As measured, Nb2O5 (phase not stated) has an electron affinity of 4.25 eV. When the (010) facet of Nb2O5 (space group P1, #1) (terminated by O (out of NbO) over Nb (out of NbO2), 2 O (out of NbO2), Nb (out of NbO) and 2 O, from the bulk band edges) is calculated with DFT (r2SCAN), the E_vac − E_CBM is 4.18 eV.